When the surface step Al(CH3)3(ads) → Al(CH3)2(ads) + CH3(ads) on Al/Sc-terminated Al3Sc(111) with a preadsorbed N(CH3)2 coverage of 4.3 nm⁻² (1.16 nm² cell) is calculated with harmonic transition-state theory on rev-vdW-DF2 (remark: this method missed its lab check on clean surfaces' barriers; the saddle has no imaginary mode on a rigid slab; the layer rearranges into a higher form than its reference, and a lower one may exist; the barrier may be too low, as DFT didn't follow the whole path), the log10 of the backward rate constant in s⁻¹ (300 °C, per site at unit coverages) is 1.1 and the log10 of the reaction probability per collision from the gas (300 °C, if the layer doesn't block it) is -10.8.
When the reaction HCOOH* → HCO* + OH* on Ru(0001) precovered with 2.5 acac per nm² (1.59 nm² cell, acac: acetylacetonate) is calculated with harmonic transition-state theory on optB88-vdW//rev-vdW-DF2 (remark: the same calculation in rev-vdW-DF2 missed its lab check on clean surfaces' barriers; an adsorbed state may be short-lived), the log10 of the backward rate constant in s⁻¹ (300 °C, per site at unit coverages) is 3.8.